Calculated properties

* indium phosphide InP, P-on-In antisite next to a P-on-In antisite, net charge 0 e: r2SCAN (remark: such values missed their lab check, which had only other elements; one k-point can split like atoms by about 0.3 eV) P 2p binding energy shift relative to defect-free bulk in the initial-state approximation (single atom 0.9 Å from the defect centre) 0.07 eV, P 2p binding energy shift relative to defect-free bulk in the initial-state approximation (single atom 1.8 Å from the defect centre) 0.92 eV, P 2p binding energy shift relative to defect-free bulk in the initial-state approximation (single atom 2.6 Å from the defect centre) 0.49 eV, initial-state P 2p core-level binding-energy shift relative to the perfect crystal (single atom 3.0 Å from the defect center, lower value of the 2 inequivalent sites at that distance) -0.56 eV, initial-state chemical shift of the phosphorus 2p binding energy, referenced to the perfect lattice, for the atom with the higher value of 2 distinct kinds lying 3.0 Å from the centre of the defect 1.62 eV, In 3d binding energy shift relative to defect-free bulk in the initial-state approximation (single atom 3.1 Å from the defect centre) -0.12 eV
* gallium phosphide GaP, O dopant on a P site next to a Cd dopant on a Ga site, net charge -2 e: r2SCAN (remark: such values missed their lab check, which had only other elements; one k-point can split like atoms by about 0.3 eV) initial-state P 2p core-level binding-energy shift relative to the perfect crystal, averaged over 2 atoms 4.3 Å from the defect center -0.81 eV, initial-state P 2p core-level binding-energy shift relative to the perfect crystal, averaged over 2 atoms 4.4 Å from the defect center -0.47 eV, Ga 2p binding energy shift relative to defect-free bulk in the initial-state approximation (single atom 4.4 Å from the defect centre) -0.47 eV, initial-state Ga 2p core-level binding-energy shift relative to the perfect crystal, averaged over 2 atoms 4.5 Å from the defect center -0.73 eV